{"formula": "Y3ZrSb4", "sg": "Cmmm", "xc": "r2SCAN+rVV10", "elastic modulus c44 [GPa]": 29.1, "elastic modulus c55 [GPa]": 80.9, "elastic modulus c66 [GPa]": 29.3}
{"formula": "YPS4", "sg": "P-1", "xc": "r2SCAN+rVV10", "elastic modulus c11 [GPa]": 73.5, "elastic modulus c12 [GPa]": 12.1, "elastic modulus c13 [GPa]": 15.2, "elastic modulus c22 [GPa]": 63.5, "elastic modulus c23 [GPa]": 8.5, "elastic modulus c33 [GPa]": 23.9}
{"formula": "Ni2TaTeSe2", "sg": "P2_1/m", "xc": "r2SCAN+rVV10", "elastic modulus c44 [GPa]": 40.5, "elastic modulus c55 [GPa]": 22.7, "elastic modulus c66 [GPa]": 16.0, "elastic modulus c15 [GPa]": 4.8, "elastic modulus c25 [GPa]": 11.0, "elastic modulus c35 [GPa]": 32.7}
{"formula": "Al2Ga5Zn2", "sg": "P-1", "xc": "r2SCAN", "elastic modulus c11 [GPa]": 84.4, "elastic modulus c12 [GPa]": 72.5, "elastic modulus c13 [GPa]": 56.1, "elastic modulus c22 [GPa]": 84.0, "elastic modulus c23 [GPa]": 40.8, "elastic modulus c33 [GPa]": 87.3}
{"formula": "SnTe2", "sg": "Pbca", "xc": "r2SCAN+rVV10", "elastic modulus c11 [GPa]": 31.9, "elastic modulus c12 [GPa]": 31.2, "elastic modulus c13 [GPa]": 31.0, "elastic modulus c22 [GPa]": 35.7, "elastic modulus c23 [GPa]": 33.9, "elastic modulus c33 [GPa]": 34.9}
{"formula": "NbV14W", "sg": "Cmmm", "xc": "r2SCAN", "elastic modulus c11 [GPa]": 256, "elastic modulus c12 [GPa]": 95.4, "elastic modulus c13 [GPa]": 118, "elastic modulus c22 [GPa]": 235, "elastic modulus c23 [GPa]": 149, "elastic modulus c33 [GPa]": 211}
{"formula": "Al5Rh6Mg", "sg": "Immm", "xc": "r2SCAN", "elastic modulus c44 [GPa]": 117, "elastic modulus c55 [GPa]": 120, "elastic modulus c66 [GPa]": 117}
{"formula": "C10H18O4Pb", "sg": "P-1", "xc": "r2SCAN+rVV10", "elastic modulus c44 [GPa]": 5.1, "elastic modulus c55 [GPa]": 9.4, "elastic modulus c66 [GPa]": 3.6, "elastic modulus c14 [GPa]": 0.6, "elastic modulus c15 [GPa]": 1.2, "elastic modulus c16 [GPa]": 0.7}
{"formula": "Sc3CSe", "sg": "Cmcm", "xc": "r2SCAN", "elastic modulus c44 [GPa]": 71.5, "elastic modulus c55 [GPa]": 78.7, "elastic modulus c66 [GPa]": 82.9}
{"formula": "IrSrGe", "sg": "P4/nmm", "xc": "r2SCAN+rVV10", "elastic modulus c11 [GPa]": 157, "elastic modulus c12 [GPa]": 46.7, "elastic modulus c13 [GPa]": 21.3, "elastic modulus c33 [GPa]": 18.7, "elastic modulus c44 [GPa]": 28.9, "elastic modulus c66 [GPa]": 78.1}
{"formula": "ordered YTe0.5Se0.5", "sg": "P6_3/mmc", "xc": "r2SCAN+rVV10", "elastic modulus c11 [GPa]": 113, "elastic modulus c12 [GPa]": 52.0, "elastic modulus c13 [GPa]": 62.3, "elastic modulus c33 [GPa]": 123, "elastic modulus c44 [GPa]": 67.8}
{"formula": "IrLi", "sg": "P-6m2", "xc": "r2SCAN", "elastic modulus c11 [GPa]": 413, "elastic modulus c12 [GPa]": 203, "elastic modulus c13 [GPa]": 26.0, "elastic modulus c33 [GPa]": 221, "elastic modulus c44 [GPa]": 25.7}